Calculated properties

Q: What does vdW-DF2 give for F [R-3m] (at 4 GPa)?
A: The electron effective mass is 1.17 m0.

Q: What does revM06 give for monoclinic C7H7NO2Se4 [P2_1/c] (on the lattice of C7H7NO2S4)?
A: The calculated smallest valence-to-conduction band gap at the same k-point is 3.912 eV.

Task: estimate the DFT-r2SCAN result for orthorhombic Rb2PdF3I [Amm2].
Answer: electron effective mass 1.08 m0

Task: estimate the DFT-r2SCAN result for tetragonal FePd8 [I4/mmm].
Answer: mass per unit volume 11.36 g/cm3, average distance from each atom to its closest neighbor 2.707 Å, lattice constant a 8.259 Å, cell parameter along the c axis 3.887 Å and average of the 12 shortest interatomic distances from the Pd site 2.756 Å

Q: What does DFT-HSE06 give for CaWO4 [I41/a]?
A: The calculated band gap Eg is 5.59 eV.

Q: What does DFT-PBEsol give for Ti8GaC4 [I4/m]?
A: The formation energy from the elements is -0.73 eV atom⁻¹.

Task: estimate the DFT-r2SCAN result for cubic Ru7Co [Fm-3m] (-0.8% biaxial strain in the (001) plane).
Answer: mean density of states in a window of roughly ±0.2 eV centred on EF 1.007 states/eV per atom, strain-induced change in total energy 2.873 meV atom⁻¹ and average in-plane stress (σxx + σyy)/2 (tensile > 0) -4.499 GPa

Task: estimate the N12 result for orthorhombic CdHgZn2S4 [Ama2].
Answer: formation energy from the elements -0.52 eV atom⁻¹

Task: estimate the DFT-PBEsol result for tetragonal CrSn2O6 [P4_2/mnm].
Answer: reflectivity at 589 nm 19.68 %, index of refraction n for 589 nm light 2.487, Im(ñ) at 589 nm 0.476, index of refraction n for 193 nm light 1.854 and Im(ñ) at 193 nm 1.311

Q: What does DFT-HSE06 give for Ba2SrUO6 [R-3]?
A: The calculated smallest valence-to-conduction band gap at the same k-point is 4.217 eV.

Task: estimate the DFT-r2SCAN result for Mg4Fe6MoO16 [Fmm2].
Answer: maximum spin magnetic moment on a single atom 3.980 μB

Q: What does DFT-r2SCAN give for monoclinic Ag4Cd2SiGeSe4Te4 [C2]?
A: The volume is 29.0 Å³/atom.